DFT results

* Cu3Ge (Pm-3m): DFT-r2SCAN intensity reflection coefficient at 450 nm 41 %, intensity reflection coefficient at 550 nm 75 %, intensity reflection coefficient at 633 nm 89 %, intensity reflection coefficient at 650 nm 89 %